At the DD-PBE0 on HSE06 geometries level, the (Hf_{Al}–V_{Al}) defect complex in α-aluminum(III) oxide [R-3c] (charge -3, spin 1/2, about C1 symmetry, nucleus: Al with 6 O at 1.83 to 1.99 Å, 2.92 Å from the atom with the most spin) (remark: the isotropic part lacks core polarization) shows a ²⁷Al isotropic hyperfine coupling constant of 16.8 MHz and a b(²⁷Al) = (A∥ − A_iso)/2 of 0.54 MHz.
At the HSE06 level, the (Zr_{Al}–N_{i}) defect complex in wurtzite aluminium nitride [P6_3mc] (charge -1, spin 1/2, about C1 symmetry, nucleus: Al with 4 N at 1.76 to 1.91 Å, 3.36 Å from the atom with the most spin) (remark: this charge is never the stable one; the isotropic part lacks core polarization) shows a ²⁷Al isotropic hyperfine coupling constant of -18.1 MHz and a b(²⁷Al) = (A∥ − A_iso)/2 of 1.55 MHz.